First-principles data

Formula	Space group	System	Method	Result
Th7Sb6F10	P-6	-	DFT (r2SCAN)	bulk modulus 68 GPa
hexagonal manganese mononitride (MnN)	P6_3/mmc	-	DFT (r2SCAN)	density 6.17 g/cm³; energy above competing phases 90 meV/atom; cohesive energy 4.51 eV/atom; states at Fermi level 0.20 per eV per atom
rhombohedral Au2LaPt3	R3m	(11-20) surface plane	DFT (r2SCAN)	surface energy 1.36 J/m2
trigonal ClF2In	P3_221	-	G0W0 from r2SCAN	theoretical band gap by G0W0 5.61 eV